The (100) surface of CF-type Al2CaO4 was studied in r²SCAN, where its ionization energy equals 3.4 eV.

Within r²SCAN, the (101) surface of PdSiTe2 [I-42d] (remark: perhaps lowered by a distortion) is found to have a surface energy per unit area of 0.1 J m⁻².

Sc35Al12N25 [C2/m] was studied in r²SCAN, where its volumetric mass density equals 3.74 g/cm³, its decomposition energy (negative if stable) equals 46 meV per atom, its cohesive energy per atom equals 5.85 eV atom⁻¹ and its electronic DOS g(EF) equals 0.26 per eV per atom.

YbLaAsTe [P4/mmm, no. 123] was studied in r2SCAN+rVV10, where its mean atomic volume equals 30 Å³/atom.